First-principles data

1. ZnNa2SiS4 (space group I-4): PBEsol volume 21.7 Å³/atom